DFT results

PET-MAD-S 1.6+D3(BJ) (machine-learned potential) gives monoclinic GaSe [C2/m] a softest optical mode frequency at q = 0 (negative if unstable) of 100.5 cm^-1. LDA predicts that rhombohedral Ni2OSe [R-3m] has a cell volume per atom of 11.2 A^3/atom.